{"formula": "CdHg3ZnSe5", "sg": "Imm2", "case": "Bi on the Se site (site 4 of 5), 1 out of 15", "xc": "HSE06", "theoretical HOMO-LUMO gap [eV]": 0.000}